* Al(CH3CH(CH2)CH3)F2 adsorbed on Al/Ir-terminated IrAl(110): RPBE//rev-vdW-DF2 (remark: the same calculation in rev-vdW-DF2 missed its lab check) adsorption energy (negative if bound) -1.18 eV, formation energy (against Al(s), CH4(g), HF(g) and H2(g)) -0.58 eV
* iPrOH adsorbed on bare InP(110), coverage 0.68 per nm², intact: rev-vdW-DF2//r2SCAN+rVV10 (remark: the same calculation in r2SCAN+rVV10 missed its lab check) adsorption energy (negative if bound) -0.97 eV